Simulation summary

Compound, System, Theory, Remark, Ferroelectric modulation of the electron barrier height (polarisation away from minus towards the electrode) [eV]
a shorted capacitor of wurtzite Al0.67Sc0.33N (0001) between Al(111) electrodes, "8 cation planes thick, ordered alloy with zigzag chains of the rarer cation, fcc Al strained to fit the film, abrupt single-domain model, with 1/3 O added for each outermost cation at its top interface, at the top electrode", TASK on r2SCAN+rVV10 geometries, the same calculation in r2SCAN+rVV10 missed its lab check; an electrode reconstructed; includes any change in the interface's bonding, 1.36
a shorted capacitor of tetragonal (P4mm) KNbO3 (001) between V(001) electrodes, "17 cation planes thick, ending in NbO2, bcc V strained to fit the film, abrupt single-domain model", spin-polarized r2SCAN+rVV10 on geometries relaxed without spin, "the same calculation in r2SCAN+rVV10 missed its lab check; the electrode is strained by up to 5.8%; sensitive to spin; carriers spilled into the film in r2SCAN+rVV10, so barriers and fields reflect a pinned band edge, not the interface; includes any change in the interface's bonding", 0.63
tetragonal PbZr₀.₅Ti₀.₅O₃(001) thin film (space group P4mm) with platinum (001) top and bottom electrodes shorted together, "17 cation planes thick, ending in PbO, ordered alloy, fcc Pt strained to fit the film, abrupt single-domain model", PBEsol on r2SCAN+rVV10 geometries, the same calculation in r2SCAN+rVV10 missed its lab check; includes any change in the interface's bonding, 0.44
shorted metal-ferroelectric-metal structure of Pca2_1 Hf₀.₅Zr₀.₅O₂(001) with O-terminated IrO₂(100) as top and bottom electrodes, "8 cation planes thick, ordered alloy, rutile IrO2 strained to fit the film, abrupt single-domain model, polarization counted from cubic fluorite", PBEsol on r2SCAN+rVV10 geometries, the same calculation in r2SCAN+rVV10 missed its lab check; includes any change in the interface's bonding, 1.62